| crystal | symmetry | system | functional | remark | result |
|---|---|---|---|---|---|
| the reaction SiI2N(CH3)2* → SiIN(CH3)2* + I* on Si-terminated tetragonal WSi2(112) | - | - | RPBE//rev-vdW-DF2 | - | reaction barrier measured from the adsorbed reactant 0.05 eV |
| Hf | P6_3/mmc, hexagonal | Al diffusion via vacancies, on Hf's site, paired with a vacancy of Hf | DFT (r2SCAN) | not checked against measurements | migration barrier within the (001) plane 1.09 eV; Em (3D), upper bound 1.28 eV; maximum saddle-point energy of the dopant-moving jumps, with the lowest dopant–vacancy pair as zero 1.09 eV; solute–vacancy binding energy (positive = attractive) 0.00 eV |
| 4H-CSi | - | Mn_Si defect, 4H polytype, charge 0, spin 3/2, on the hexagonal site of Si, about C3v symmetry, nucleus: C with 4 Si at 1.87 to 1.89 Å, 4.76 Å from the atom with the most spin, mean of 3 alike | hybrid DFT (HSE06) | may be spin-contaminated | smallest-magnitude principal value of the ¹³C hyperfine tensor 1.50 MHz; principal ¹³C hyperfine coupling constant of intermediate magnitude 1.54 MHz; ¹³C hyperfine tensor eigenvalue with the largest absolute value 2.44 MHz; core contribution to A_iso(¹³C) -0.08 MHz |
| a-SiO2 with a surface OH coverage of 4.1 per nm² | - | reaction O-H* + Ru(dmpd)2 → O-Ru(dmpd)* + Hdmpd (Ru(dmpd)2 = bis(2,4-dimethylpentadienyl)ruthenium) at a full inhibitor layer of acetic acid (bound by AcOH + OH* → C2H3O2* + H2O; 3.4 per nm²), less one molecule per cell,, 1.45 nm² cell | optB88-vdW//r²SCAN+rVV10 | not checked against measurements; one patch of a glass that a learned potential made; the separated products may be too high; the slab has a lower form | E(separated products) − E(separated reactants) 0.37 eV |
| gaseous PbO | - | name: lead monoxide | binary-encounter-Bethe (BEB) theory on Hartree-Fock orbitals with an ωB97M-V threshold | not checked against measurements; its ionization threshold is unsure; too low, as an outer core shell is left out | total ionization cross section at an incident electron energy of 10 eV 0.0952 Å²; total ionization cross section at an incident electron energy of 12 eV 0.687 Å²; total ionization cross section at an incident electron energy of 15 eV 1.61 Å²; total ionization cross section at an incident electron energy of 20 eV 2.96 Å²; total ionization cross section at an incident electron energy of 30 eV 4.60 Å²; total ionization cross section at an incident electron energy of 50 eV 5.77 Å² |
| polar orthorhombic (Pca21) Hf0.5Zr0.5O2 with Sr on 6.25% of the cation sites and compensating vacancies on 3.12% of the O sites | - | (111) film at 0% biaxial strain, one quasi-random Hf15Zr15Sr2O62 cell | r²SCAN+rVV10 | - | average Bader charge of Sr 1.60 e; average Bader charge of Hf 2.72 e; average Bader charge of Zr 2.68 e; average Bader charge of O -1.36 e |
| an extra Pd atom in amorphous TiN | - | relaxed from the largest voids, mean over sites | RPBE on r²SCAN geometries | the same calculation in r2SCAN missed its lab check; a learned potential made the glass; the glass settled further at some sites; single hops understate the barrier to diffusion | smallest single-jump activation barrier 1.98 eV; solution energy at the transition state of the lowest-barrier hop (bulk Pd reference) 2.23 eV |
| intermediate of the gas-phase ligand exchange TiF4 + Al(N(CH3)2)3 → Ti(N(CH3)2)F3 + Al(N(CH3)2)2F | - | singlet, with both the old and the new bonds | ωB97M-V//ωB97X-D3(BJ) | not checked against measurements | 298 K enthalpy referenced to the isolated reactants -176.3 kJ mol⁻¹ |
| interfacial B in the Ir(111)/N-TiN(111) coincidence interface (N-terminated TiN) | - | one solute atom per 1.02 nm², matched at 16:13 surface cells, rotated by 13.9°, TiN strained by 0.8% and 0.8% | DFT (PBEsol) | the same calculation in r2SCAN missed its lab check; an idealized interface, with no sites tried inside the TiN | Rice-Wang change in work of separation per solute atom, solute on the Ir fracture surface (negative if embrittling) -0.35 eV |
| gaseous SiEt(OMe) | - | name: ethyl(methoxo)silicon | CCSD(T)//ωB97X-D3(BJ) | not checked against measurements | vertical ionisation energy (VIE) 8.26 eV; adiabatic ionization energy 7.82 eV; EA_ad 0.19 eV; negative-ion vertical detachment energy 0.34 eV |
| a-In–Ga–Zn–O with cation ratio In:Ga:Zn = 1:2:1 | - | O atom (bonded to 1 In, 1 Ga and 2 Zn; 2.68 Å from the defect) at an O vacancy (charge +2; the missing O was bonded to 1 In, 1 Ga and 1 Zn; nearest metals Zn at 2.1 Å, Ga at 2.7 Å, In at 2.9 Å, Zn at 3.4 Å and Ga at 3.5 Å) | HSE06 on r²SCAN geometries | such values missed their lab check; a learned potential made the glass; includes a lasting rearrangement of the glass; the sign means little, as η is near 1 | ¹⁷O quadrupolar coupling constant C_Q -2.55 MHz |
| peroxide state of self-trapped holes (charge +2) in amorphous In-Zn oxide with cation ratio In:Zn = 5:1 | - | on atoms within a few Å of an O site at the top of the valence band, originally bonded to Zn at 1.90 Å, In at 2.09 Å, In at 2.22 Å | hybrid DFT (HSE06) | a learned potential made the glass; not checked against measurements, and a related check on crystals missed; one site in one model | (+2/0) CTL below the CBM 0.90 eV; (+2/0) CTL above the VBM 1.13 eV |